Computed values

Compound, Symmetry, Theory, Energy of formation [eV/atom]
AgLiMgS2, Pbcn, GGA-PBE, -0.94
AlAsCa2MnO3, P4/nmm, r²SCAN, -2.52
ThMn4Al8, I4/mmm, r²SCAN, -0.35
EuNbN2, R-3m, GGA-PBE, -1.17
K3(B12H12)Cl, R-3m, r²SCAN, -0.53
Fe5O7, Cm, r²SCAN+U, -1.55
Cr2Se6V3, P-31m, r²SCAN, -0.95
KAgZnTe2, I-4m2, r²SCAN+rVV10, -0.61